transition-state theory on RPBE//r2SCAN+rVV10 run on α-cristobalite SiO2(101) surface with a single-silanol density of 4.9 nm⁻², reaction O-SbI2* + H2O → O-SbI(OH)* + HI (co-reactant's ligand exchange; following O-H* + SbI3 → O-SbI2* + HI; the grafted Sb is bonded to one O of the surface), surface supercell of 1.63 nm² (remark: r2SCAN+rVV10 missed its lab check on barriers; a lower path may exist) finished: log10 of the rate constant of crossing the barrier in s⁻¹ (from the adsorbed state, 300 °C) = 3.8, log10 of the rate constant of crossing the barrier in s⁻¹ (from the adsorbed state, 400 °C) = 4.9